Relaxed structures from a DFT study of an As vacancy near the interface of Al2O3 on In0.5Ga0.5As(110)

They can include metastable forms and reference structures, such as a clean host or a free molecule. Learned potentials proposed many of the starting structures, and made any amorphous part.

A periodic cell (Al60As53Ga30H4In24O90, net moment 1 μB), relaxed in r2SCAN:
261
Lattice="11.849 0 0 0 12.4576 0 0.4713 -0.3127 30.4117" pbc="T T T"
As 1.591 4.146 0.219
As 1.596 8.26 0.206
As 7.343 8.287 0.189
As 1.599 -0.003 0.34
As 7.793 4.174 0.444
Ga 3.046 6.205 0.519
Ga 9.053 1.936 0.664
Ga 8.883 6.481 0.669
Ga 8.919 10.063 0.728
As 7.702 12.315 0.819
Ga 2.704 2.114 0.928
Ga 2.693 10.32 0.873
H 8.505 12.321 2.104
In 0.189 4.145 2.45
In 6.081 4.184 2.513
In 0.243 8.243 2.459
In 6.031 8.226 2.48
In 0.136 12.377 2.532
As 4.395 6.183 2.609
As 10.405 6.222 2.587
As 10.448 2.047 2.669
As 4.411 2.141 2.678
As 4.377 10.275 2.652
As 10.407 10.262 2.664
In 5.81 12.425 2.725
As 7.621 4.115 4.646
As 1.702 8.235 4.648
As 7.59 8.248 4.614
As 1.692 -0.047 4.667
As 7.559 -0.039 4.711
Ga 8.967 2.031 4.692
As 1.641 4.131 4.691
Ga 3.083 6.163 4.695
Ga 8.996 6.194 4.659
Ga 3.037 10.322 4.741
Ga 8.947 10.327 4.682
Ga 3.021 2.071 4.762
In 11.936 -0.049 6.743
In 6.022 4.089 6.745
In 6.001 8.236 6.716
In 11.903 8.256 6.69
As 10.311 10.346 6.738
In 6.003 -0.023 6.832
As 4.38 2.042 6.837
As 10.327 2.018 6.772
In 11.926 4.099 6.829
As 4.407 6.152 6.769
As 10.322 6.169 6.751
As 4.427 10.332 6.782
As 1.667 -0.056 8.837
As 7.593 4.076 8.849
Ga 8.972 6.149 8.833
Ga 2.973 6.151 8.786
As 7.623 8.241 8.782
As 1.658 8.254 8.767
Ga 3.03 10.327 8.827
Ga 8.944 10.351 8.807
As 7.58 -0.02 8.919
Ga 8.996 2.029 8.873
Ga 2.996 2.054 8.919
As 1.592 4.1 9.012
As 4.446 6.133 10.772
In 11.887 8.233 10.819
In 11.923 -0.068 10.923
In 5.988 3.999 10.94
As 10.332 6.127 10.906
In 6.04 8.24 10.859
As 4.432 10.308 10.87
As 10.3 10.322 10.854
In 5.919 0.004 10.989
As 10.368 2.044 10.956
As 4.248 2.046 11.063
In 0.175 4.12 11.34
Ga 3.306 6.549 12.834
As 1.66 8.301 12.892
Ga 8.844 10.311 12.85
Ga 8.967 1.926 13.007
As 7.584 4.023 13.006
Ga 8.954 6.101 12.959
As 7.576 8.168 12.968
Ga 3.147 10.314 12.969
As 1.707 12.301 12.99
As 7.507 -0.079 13.059
Ga 2.891 2.016 13.24
In 0.555 3.82 14.411
In 11.742 8.091 14.832
As 10.224 10.181 14.825
As 10.536 1.999 14.927
As 10.475 5.837 14.873
In 11.818 12.215 14.935
As 4.333 6.08 14.961
In 5.992 3.991 15.101
In 6.008 8.141 15.074
As 4.491 10.268 15.069
As 4.465 1.899 15.199
In 6.216 -0.108 15.395
Ga 2.508 6.321 16.629
Ga 2.729 9.949 16.765
Ga 8.951 10.231 16.914
Ga 2.828 1.968 17.021
As 7.92 3.801 16.96
Ga 9.091 5.953 16.951
As 1.662 12.23 16.96
As 1.439 4.123 17.058
As 1.057 8.195 17.076
Ga 9.637 1.82 17.238
As 7.63 8.003 17.155
As 7.899 -0.028 17.438
O 3.538 6.639 18.212
H 3.476 9.469 18.191
H 7.22 3.885 18.303
O 10.379 9.994 18.265
O 10.824 2.822 18.436
O 9.982 5.541 18.808
O 3.416 1.457 18.901
O 10.502 0.487 19.032
Al 11.35 4.442 19.047
O 4.991 4.102 19.09
Al 11.03 11.353 19.181
Al 2.128 0.14 19.302
Al 3.865 7.988 19.334
Al 3.824 5.357 19.357
O 5.278 9.083 19.546
Al 7.084 8.463 19.6
Al 9.778 9.124 19.708
O 8.089 9.897 19.653
O 0.823 11.186 19.765
Al 11.179 1.831 19.948
O 8.806 7.682 19.85
Al 4.03 2.732 19.958
O 6.305 11.606 20.051
O 2.788 4.138 20.166
Al 9.016 6.042 20.212
O 3.261 11.264 20.194
O 1.126 1.379 20.259
Al 6.255 4.056 20.342
O 0.703 5.702 20.342
O 2.301 8.364 20.284
O 5.945 2.337 20.403
O 4.563 6.628 20.374
Al 4.923 10.624 20.351
O 7.363 5.417 20.482
Al 1.938 10.098 20.522
O 11.311 8.56 20.649
O 10.95 3.621 20.709
O 10.101 10.763 20.744
Al 8.135 11.231 20.73
Al 6.336 0.713 20.751
Al 0.808 7.401 20.833
O 8.067 0.56 21.101
Al 1.672 4.641 21.446
O 6.753 7.973 21.378
Al 5.909 6.389 21.527
O 10.688 1.219 21.683
O 3.562 2.194 21.651
Al 1.875 1.816 21.781
O 5.418 4.574 21.838
O 9.842 5.951 21.836
Al 11.22 9.975 21.949
O 5.246 0.432 22.059
O 1.231 9.979 22.141
O 5.013 10.201 22.11
Al 9.031 1.436 22.226
Al 10.225 4.224 22.215
O 7.786 10.515 22.369
O 1.152 3.235 22.495
Al 6.5 9.269 22.535
O 8.759 3.17 22.597
O 2.636 5.469 22.672
O 0.583 7.079 22.659
O 1.439 0.531 22.949
Al 11.49 0.446 23.048
Al 4.834 1.997 22.975
Al 10.644 7.175 22.964
O 5.18 6.648 23.107
O 10.452 8.905 23.157
Al 4.779 11.628 23.234
Al 4.335 5.066 23.292
O 11.065 11.264 23.279
O 8.959 0.465 23.709
O 11.142 4.413 23.7
Al 1.986 9.692 23.71
O 2.899 8.205 23.813
O 6.465 1.994 23.872
Al 1.972 6.645 23.875
Al 7.978 11.409 23.924
O 4.297 3.453 24.013
O 4.103 0.765 24.144
Al 7.612 3.33 24.099
O 3.233 10.916 24.13
O 6.168 8.753 24.166
O 6.28 11.718 24.18
Al 0.479 3.03 24.278
O 11.204 1.585 24.36
Al 4.542 7.681 24.372
Al 2.362 0.608 24.477
O 6.931 4.784 24.637
O 10.136 6.743 24.596
Al 10.734 10.061 24.577
O 2.08 2.283 24.942
O 3.618 6.05 24.878
O 0.713 9.706 24.902
O 8.879 10.296 24.936
Al 9.528 1.309 25.226
Al 11.241 5.37 25.24
Al 6.02 0.695 25.268
O 8.838 2.95 25.34
O 0.919 6.428 25.362
Al 3.716 2.838 25.556
O 12.095 3.873 25.84
Al 6.568 8.54 25.887
O 2.066 -0.16 26.027
O 7.733 0.508 25.961
Al 3.341 11.067 25.965
O 7.541 7.044 26.061
Al 9.292 7.072 26.137
O 4.83 8.211 26.097
O 5.022 1.839 26.326
Al 6.864 5.346 26.27
O 4.949 11.514 26.297
O 10.787 10.36 26.352
Al 3.794 5.651 26.615
O 3.004 4.027 26.721
O 10.22 5.691 26.748
O 2.533 9.752 26.816
Al 0.665 9.982 26.757
Al 8.999 10.138 26.768
O 10.109 1.455 26.877
O 7.151 9.857 26.906
Al 8.998 3.084 27.146
O 5.384 5.479 27.06
Al 1.191 6.853 27.114
Al 1.33 3.704 27.227
O 9.467 8.409 27.272
O 2.908 7.001 27.408
O 7.744 4.344 27.47
Al 3.752 8.6 27.491
O 12.161 8.31 27.571
Al 7.931 0.377 27.726
Al 5.773 10.77 27.681
Al 1.766 0.359 27.802
O 0.955 2.016 27.813
O 0.76 5.305 27.933
O 0.507 11.497 27.955
O 9.09 11.502 27.971
Al 4.962 1.248 28.079
O 3.397 0.577 28.249
O 6.292 -0.085 28.295
Al 11.096 1.895 28.253
O 8.055 2.028 28.27
O 10.412 3.546 28.311
Al 10.872 5.247 28.342
O 4.758 9.607 28.457
Al 10.676 8.286 28.617
Al 6.959 3.358 28.842
Al 10.734 11.516 28.791
O 5.434 2.616 29.006
O 10.513 6.638 29.348
O 10.699 0.744 29.51
O 10.582 9.844 29.493
H 4.58 5.884 29.776

A periodic cell (Al60As53Ga30H4In24O90, charge +1), relaxed in r2SCAN:
261
Lattice="11.849 0 0 0 12.4576 0 0.4713 -0.3127 30.4117" pbc="T T T"
As 1.72 4.151 0.147
As 1.712 8.244 0.171
As 7.401 8.278 0.224
As 1.718 0.005 0.291
As 7.855 4.148 0.442
Ga 3.177 6.203 0.473
Ga 9.115 1.916 0.673
Ga 8.932 6.468 0.703
Ga 2.862 2.131 0.838
Ga 8.976 10.045 0.769
Ga 2.823 10.316 0.771
As 7.776 12.295 0.824
H 8.595 12.31 2.099
In 0.321 4.133 2.376
In 0.365 8.226 2.424
In 6.202 4.17 2.534
In 6.126 8.221 2.512
In 0.275 12.368 2.488
As 10.58 2.034 2.631
As 4.539 2.127 2.628
As 4.518 6.166 2.569
As 10.528 6.202 2.563
As 4.483 10.272 2.592
As 10.545 10.254 2.635
In 5.922 12.408 2.732
As 1.792 4.117 4.613
As 7.791 4.097 4.63
Ga 3.228 6.15 4.639
As 1.848 8.218 4.608
As 7.759 8.236 4.592
As 1.84 12.397 4.624
Ga 9.125 2.012 4.668
Ga 3.167 2.058 4.699
Ga 9.157 6.18 4.652
Ga 3.183 10.307 4.686
Ga 9.115 10.31 4.655
As 7.724 12.398 4.676
In 0.25 -0.066 6.698
In 0.245 4.087 6.738
In 6.21 4.076 6.722
As 4.615 6.147 6.671
As 10.497 6.157 6.747
In 0.241 8.232 6.672
In 6.21 8.221 6.701
As 4.621 10.312 6.708
As 10.494 10.316 6.702
In 6.199 -0.038 6.793
As 4.578 2.02 6.753
As 10.505 2.008 6.75
Ga 3.241 6.107 8.685
As 1.86 8.193 8.738
Ga 3.226 10.263 8.73
As 7.846 -0.013 8.844
Ga 3.174 2.003 8.786
As 1.836 4.075 8.85
As 7.795 4.067 8.836
As 7.819 8.206 8.792
Ga 9.138 10.315 8.762
As 1.87 12.355 8.769
Ga 9.261 2.075 8.899
Ga 9.189 6.122 8.857
In 0.252 -0.007 10.816
As 4.563 6.095 10.753
In 0.229 8.237 10.796
As 4.626 10.241 10.768
As 10.536 10.341 10.781
In 6.198 -0.112 10.867
As 4.567 1.979 10.89
In 6.199 4.065 10.917
As 10.608 6.077 10.935
In 6.204 8.139 10.855
As 10.765 2.235 10.979
In 0.776 4.341 11.299
Ga 2.91 5.901 12.585
Ga 3.255 10.113 12.788
Ga 9.12 10.261 12.774
As 7.859 -0.073 12.896
Ga 9.229 2.012 12.907
As 1.8 8.117 12.873
As 7.858 8.128 12.912
As 1.831 12.167 12.914
Ga 3.518 1.436 12.999
As 7.803 4.03 13.009
Ga 9.237 6.048 13.002
As 4.526 6.04 14.599
As 10.371 10.12 14.846
As 4.681 10.226 14.752
In 6.151 8.077 14.883
In 12 12.148 14.94
In 12.044 8.134 14.967
In 6.362 12.229 15.027
As 4.716 1.842 15.068
As 10.538 1.825 15.091
In 6.164 4.008 15.065
As 10.572 5.93 15.218
In 11.782 3.759 16.306
Ga 3.004 6.542 16.411
Ga 3.23 10.304 16.689
Ga 8.919 10.075 16.828
As 1.808 -0.131 16.896
Ga 3.099 1.907 16.944
Ga 9.195 1.283 17.068
As 7.974 3.649 17.072
As 2.296 4.234 17.06
Ga 9.001 5.944 17.113
As 1.631 8.443 17.063
As 7.515 7.931 17.181
As 7.535 12.047 17.343
H 4.23 10.508 17.885
O 3.793 6.669 18.16
H 7.095 3.692 18.304
O 10.258 10.08 18.271
O 11.465 3.224 18.561
O 10.418 0.711 18.837
O 3.431 1.413 18.936
O 9.861 5.619 18.988
O 4.918 4.044 19.164
Al 3.641 5.229 19.195
Al 10.842 11.497 19.177
Al 2.079 0.156 19.284
Al 11.226 4.66 19.508
Al 3.771 7.828 19.492
Al 6.939 8.474 19.612
O 5.068 9.022 19.563
O 7.942 9.92 19.636
Al 9.653 9.179 19.702
O 0.658 11.25 19.684
Al 11.198 1.974 19.886
O 8.674 7.744 19.933
Al 3.94 2.703 20.03
O 6.151 11.583 20.097
O 3.087 11.233 20.185
O 1.07 1.366 20.269
O 2.692 4.088 20.251
Al 8.823 6.111 20.343
O 2.177 8.353 20.288
Al 4.749 10.598 20.33
O 5.856 2.323 20.518
Al 6.13 4.042 20.455
O 7.196 5.441 20.522
O 0.587 5.69 20.46
O 4.289 6.459 20.483
Al 1.733 10.105 20.457
O 11.21 8.597 20.628
O 9.966 10.828 20.725
Al 6.19 0.684 20.818
O 10.618 3.613 20.838
Al 7.958 11.206 20.77
Al 0.696 7.438 20.927
O 7.941 0.535 21.091
O 6.553 7.958 21.366
Al 1.655 4.617 21.546
O 10.593 1.179 21.61
Al 5.715 6.363 21.563
O 3.45 2.175 21.717
Al 1.769 1.797 21.815
O 9.677 5.98 21.942
O 5.338 4.545 21.96
Al 11.08 10.002 21.95
O 5.09 0.401 22.102
O 1.096 9.978 22.111
O 4.868 10.177 22.105
Al 8.936 1.425 22.193
Al 9.991 4.239 22.36
O 7.658 10.473 22.39
O 1.012 3.22 22.506
Al 6.345 9.247 22.554
O 8.581 3.136 22.658
O 0.471 7.098 22.716
O 2.537 5.452 22.786
O 1.321 0.515 22.972
Al 11.368 0.452 23.026
Al 4.71 1.971 23.036
Al 10.531 7.19 23.043
O 5.058 6.656 23.159
O 10.327 8.918 23.15
O 10.948 11.269 23.28
Al 4.649 11.588 23.256
Al 4.262 5.055 23.404
O 8.842 0.449 23.682
Al 1.868 9.685 23.691
O 11.01 4.421 23.764
O 2.788 8.201 23.845
O 6.327 1.94 23.918
Al 7.862 11.393 23.947
Al 1.877 6.644 23.954
O 4.179 3.427 24.076
O 3.12 10.892 24.138
O 3.983 0.742 24.21
Al 7.44 3.286 24.156
O 6.053 8.747 24.197
O 6.159 11.677 24.186
O 11.063 1.596 24.332
Al 12.208 3.021 24.313
Al 4.429 7.687 24.43
Al 2.235 0.591 24.509
Al 10.631 10.065 24.589
O 6.767 4.748 24.696
O 10.053 6.768 24.669
O 0.606 9.702 24.894
O 1.958 2.265 24.968
O 3.537 6.055 24.952
O 8.781 10.288 24.954
Al 9.391 1.286 25.218
Al 5.888 0.634 25.306
Al 11.15 5.368 25.303
O 8.702 2.926 25.364
O 0.824 6.421 25.418
Al 3.61 2.791 25.607
O 12.005 3.864 25.877
Al 6.47 8.529 25.917
O 7.64 0.454 25.957
Al 3.244 11.045 25.976
O 1.962 -0.192 26.051
O 7.44 7.028 26.091
O 4.733 8.225 26.149
Al 9.188 7.061 26.198
Al 6.758 5.329 26.328
O 4.857 11.501 26.309
O 4.959 1.835 26.367
O 10.695 10.343 26.365
Al 3.708 5.627 26.683
O 2.921 4.002 26.759
O 10.109 5.669 26.791
O 2.44 9.732 26.831
Al 0.576 9.971 26.766
Al 8.909 10.125 26.789
O 10.01 1.423 26.861
O 7.058 9.846 26.931
O 5.296 5.482 27.141
Al 8.904 3.067 27.16
Al 1.108 6.839 27.172
Al 1.249 3.685 27.267
O 9.371 8.403 27.315
O 7.657 4.327 27.512
O 2.824 6.984 27.456
O 12.075 8.302 27.589
Al 3.65 8.594 27.552
Al 7.855 0.352 27.729
Al 5.681 10.763 27.701
Al 1.692 0.335 27.841
O 0.877 1.991 27.821
O 0.671 5.283 27.966
O 9.012 11.482 27.994
O 12.278 11.475 27.969
Al 4.906 1.249 28.109
O 3.333 0.597 28.219
Al 11.016 1.863 28.219
O 6.215 -0.098 28.305
O 7.973 2 28.278
O 10.337 3.512 28.304
Al 10.785 5.216 28.37
O 4.654 9.628 28.506
Al 10.599 8.275 28.639
Al 10.663 11.497 28.801
Al 6.909 3.332 28.902
O 5.382 2.583 29.092
O 10.486 6.624 29.368
O 10.665 0.729 29.501
O 10.557 9.833 29.504
H 4.724 5.893 29.746

A periodic cell (Al60As53Ga30H4In24O90, charge +1), relaxed in r2SCAN:
261
Lattice="11.849 0 0 0 12.4576 0 0.4713 -0.3127 30.4117" pbc="T T T"
As 1.627 4.133 0.217
As 1.63 8.234 0.196
As 7.357 8.254 0.203
As 1.637 12.442 0.321
As 7.807 4.136 0.437
Ga 3.085 6.187 0.516
Ga 9.068 1.9 0.664
Ga 8.895 6.444 0.676
Ga 8.934 10.024 0.741
Ga 2.731 10.3 0.833
As 7.725 12.281 0.82
Ga 2.751 2.103 0.904
H 8.536 12.291 2.1
In 0.229 4.128 2.448
In 0.277 8.22 2.446
In 6.118 4.166 2.513
In 6.06 8.207 2.491
In 0.175 12.359 2.509
As 4.432 6.163 2.612
As 10.44 6.199 2.583
As 4.414 10.26 2.621
As 10.487 2.029 2.655
As 4.452 2.125 2.665
As 10.448 10.243 2.657
In 5.845 12.407 2.719
As 7.671 4.109 4.639
As 1.75 8.223 4.632
As 7.643 8.237 4.611
As 1.742 12.402 4.641
As 7.611 -0.045 4.695
Ga 9.015 2.027 4.675
Ga 3.066 2.065 4.739
As 1.688 4.122 4.697
Ga 3.127 6.153 4.692
Ga 9.049 6.183 4.659
Ga 3.084 10.311 4.703
Ga 8.996 10.318 4.673
In 0.133 -0.043 6.702
In 6.076 4.1 6.731
In 6.07 8.227 6.713
In 0.118 8.251 6.677
As 4.493 10.326 6.734
As 10.378 10.339 6.722
In 6.058 -0.023 6.804
As 4.442 2.047 6.811
As 10.386 2.029 6.756
In 0.143 4.101 6.845
As 4.458 6.156 6.77
As 10.388 6.168 6.755
As 1.731 -0.048 8.789
As 7.664 4.101 8.831
Ga 3.033 6.16 8.786
Ga 9.07 6.151 8.849
As 7.705 8.238 8.782
As 1.719 8.264 8.763
Ga 3.094 10.332 8.755
Ga 9.026 10.346 8.787
As 7.687 -0.012 8.859
Ga 3.034 2.063 8.858
Ga 9.072 2.062 8.854
As 1.651 4.112 9.057
In 11.963 -0.017 10.837
As 4.494 6.163 10.79
In 6.099 8.265 10.835
In 11.956 8.255 10.818
As 4.497 10.337 10.781
As 10.375 10.348 10.845
In 6.067 -0.031 10.913
As 4.44 2.061 10.938
As 10.45 2.111 10.939
In 6.115 4.096 10.947
As 10.45 6.123 10.937
In 0.313 4.119 11.456
Ga 8.928 10.359 12.841
Ga 3.38 6.615 12.862
As 7.63 8.244 12.948
As 1.712 8.35 12.907
Ga 3.205 10.336 12.851
As 1.72 12.316 12.938
As 7.61 -0.009 13.013
Ga 9.037 1.999 12.97
As 7.7 4.122 13.01
Ga 9.05 6.228 12.965
Ga 3.374 1.605 13.066
In 0.347 4.087 14.535
In 11.823 -0.109 14.91
As 10.265 10.282 14.852
As 4.607 10.393 14.862
As 10.508 2.098 14.954
As 4.397 6.147 14.987
As 10.498 6.121 14.972
In 6.045 8.222 15.04
In 11.931 8.315 14.991
In 6.076 4.082 15.064
As 4.496 2.007 15.19
In 6.287 -0.029 15.306
Ga 2.591 6.452 16.668
Ga 3.064 10.35 16.729
As 1.63 -0.081 16.904
Ga 8.921 10.262 16.916
Ga 2.764 2.063 17.004
As 7.935 3.824 16.973
Ga 9.066 5.994 16.989
As 1.443 4.264 17.05
As 1.434 8.523 17.148
As 7.601 8.04 17.155
Ga 9.66 1.791 17.295
As 7.852 0.002 17.434
H 4.049 10.511 17.955
H 7.157 4 18.26
O 3.553 6.595 18.315
O 10.322 9.981 18.271
O 10.877 2.824 18.447
O 9.964 5.535 18.84
O 3.379 1.446 18.872
O 10.473 0.49 19.012
O 4.976 4.04 19.128
Al 11.341 4.45 19.097
Al 10.963 11.339 19.199
Al 2.092 0.124 19.277
Al 3.791 5.258 19.401
O 5.141 8.999 19.545
Al 3.838 7.818 19.558
Al 7.024 8.421 19.602
Al 9.726 9.085 19.705
O 8.032 9.855 19.66
O 0.775 11.167 19.71
O 8.747 7.643 19.86
Al 11.169 1.817 19.966
Al 4.011 2.659 19.977
O 6.25 11.543 20.047
O 2.739 4.058 20.181
Al 8.981 6.009 20.241
O 3.18 11.252 20.225
O 1.101 1.343 20.268
O 0.678 5.66 20.35
O 2.273 8.334 20.332
Al 4.838 10.587 20.305
O 5.924 2.268 20.397
Al 6.235 3.983 20.392
O 7.333 5.361 20.521
O 4.509 6.48 20.508
Al 1.861 10.082 20.519
O 11.271 8.523 20.636
O 10.914 3.593 20.734
O 10.053 10.728 20.747
Al 6.296 0.646 20.758
Al 8.08 11.17 20.756
Al 0.759 7.361 20.866
O 8.029 0.496 21.101
O 6.676 7.925 21.371
Al 1.639 4.583 21.47
Al 5.922 6.297 21.597
O 10.653 1.168 21.679
O 3.536 2.138 21.665
Al 1.849 1.76 21.799
O 5.426 4.475 21.903
O 9.803 5.91 21.86
Al 11.16 9.929 21.961
O 5.213 0.385 22.067
O 1.168 9.942 22.138
O 4.956 10.158 22.08
Al 8.993 1.378 22.228
Al 10.179 4.176 22.242
O 7.741 10.454 22.382
O 1.119 3.179 22.51
Al 6.433 9.229 22.534
O 8.718 3.113 22.601
O 2.607 5.417 22.684
O 0.543 7.03 22.673
O 1.4 0.474 22.957
Al 4.803 1.945 22.997
Al 10.605 7.123 22.996
Al 11.45 0.396 23.054
O 5.178 6.569 23.163
O 10.405 8.852 23.16
Al 4.734 11.574 23.227
Al 4.303 5.003 23.33
O 11.014 11.215 23.285
O 8.919 0.407 23.709
O 11.107 4.366 23.716
Al 1.944 9.64 23.705
O 2.865 8.153 23.803
O 6.428 1.932 23.889
Al 1.941 6.59 23.896
Al 7.935 11.354 23.943
O 4.254 3.392 24.041
Al 7.571 3.269 24.112
O 3.192 10.862 24.129
O 4.065 0.708 24.154
O 6.113 8.714 24.167
O 6.235 11.655 24.177
Al 0.443 2.974 24.297
O 11.161 1.534 24.363
Al 4.503 7.63 24.39
Al 2.323 0.547 24.488
O 6.908 4.731 24.645
O 10.101 6.694 24.62
Al 10.695 10.009 24.588
O 3.568 6 24.893
O 0.674 9.65 24.899
O 8.842 10.237 24.946
O 2.04 2.222 24.957
Al 9.486 1.248 25.231
Al 5.976 0.623 25.282
O 8.801 2.89 25.346
Al 11.207 5.317 25.261
O 0.882 6.377 25.375
Al 3.677 2.771 25.581
O 12.06 3.82 25.855
Al 6.531 8.495 25.888
O 2.032 -0.222 26.037
O 7.701 0.434 25.961
Al 3.31 11.009 25.968
O 7.505 6.998 26.064
O 4.795 8.159 26.11
Al 9.255 7.021 26.16
O 4.998 1.784 26.339
Al 6.833 5.295 26.277
O 4.919 11.461 26.299
O 10.755 10.307 26.36
Al 3.757 5.594 26.631
O 2.971 3.97 26.736
O 10.182 5.637 26.765
O 2.501 9.694 26.815
Al 0.634 9.931 26.762
Al 8.965 10.084 26.781
O 10.074 1.394 26.881
O 7.116 9.806 26.913
O 5.351 5.422 27.06
Al 1.159 6.801 27.128
Al 8.967 3.033 27.151
Al 1.298 3.651 27.243
O 9.434 8.359 27.29
O 2.877 6.946 27.422
O 7.714 4.295 27.477
Al 3.717 8.547 27.508
O 12.131 8.26 27.578
Al 7.904 0.322 27.73
Al 5.74 10.72 27.689
Al 1.741 0.304 27.817
O 0.929 1.963 27.823
O 0.728 5.252 27.945
O 0.481 11.442 27.963
O 9.061 11.448 27.983
Al 4.943 1.201 28.092
O 3.376 0.532 28.241
Al 11.069 1.839 28.247
O 6.264 -0.137 28.301
O 8.022 1.975 28.27
O 10.385 3.489 28.313
Al 10.841 5.192 28.355
O 4.719 9.565 28.47
Al 10.651 8.238 28.626
Al 10.708 11.465 28.795
Al 6.936 3.308 28.854
O 5.412 2.564 29.032
O 10.501 6.589 29.36
O 10.685 0.694 29.513
O 10.572 9.796 29.5
H 4.63 5.865 29.783
